- TaW2 intermetallic (Fmmm): r2SCAN meta-GGA electronic DOS in a window of about ±0.2 eV centered on the Fermi energy 0.428 states/eV per atom, mean magnitude of the group velocity on the Fermi surface 7.901 10⁵ m/s
- CaF2-type cobalt disilicide(111) surface, 9.2-Å-thick slab: DFT (PBEsol) electronic DOS in a window of about ±0.2 eV centered on the Fermi energy 0.695 states/eV per atom
- zirconium diboride, (11-20) film, around 9 angstroms thick, outermost zirconium swapped out for hafnium: r2SCAN+rVV10 electronic DOS in a window of about ±0.2 eV centered on the Fermi energy 0.431 states/eV per atom
- YVSi2 (Pmc21), (010) surface, 10.7 Å film: DFT (PBE) electronic DOS in a window of about ±0.2 eV centered on the Fermi energy 0.868 states/eV per atom
- indium bismuthide (P4/nmm): PW91 electronic DOS in a window of about ±0.2 eV centered on the Fermi energy 0.271 states/eV per atom, mean magnitude of the group velocity on the Fermi surface 6.609 10⁵ m/s
- Fe3Co2Al intermetallic (P4/mmm): DFT (PBE) electronic DOS in a window of about ±0.2 eV centered on the Fermi energy 0.767 states/eV per atom, DOS spin polarization near EF -54.30 %, maximum local spin moment 2.734 Bohr magnetons
- ThCd3 intermetallic (P63/mmc), (0001) facet, 9.8-Å-thick slab: r2SCAN meta-GGA (remark: doubtful) electronic DOS in a window of about ±0.2 eV centered on the Fermi energy 0.622 states/eV per atom
- PbSi3CGe3 (Cm), (010) surface, 3.8 Å film: DFT-LDA (remark: doubtful) electronic DOS in a window of about ±0.2 eV centered on the Fermi energy 0.358 states/eV per atom
- CdSnPAs (R3m): DFT-LDA (remark: doubtful) electronic DOS in a window of about ±0.2 eV centered on the Fermi energy 0.098 states/eV per atom
- WMoGe2Si2(010) surface (Amm2), 9.3-Å-thick slab: DFT (PBE) electronic DOS in a window of about ±0.2 eV centered on the Fermi energy 0.509 states/eV per atom
- TiMo intermetallic (Cmme), (010) facet, 6.8-Å-thick slab: DFT-LDA electronic DOS in a window of about ±0.2 eV centered on the Fermi energy 1.435 states/eV per atom
- rock-salt ZrN (Fm-3m): AM05 electronic DOS in a window of about ±0.2 eV centered on the Fermi energy 0.316 states/eV per atom, mean magnitude of the group velocity on the Fermi surface 10.67 10⁵ m/s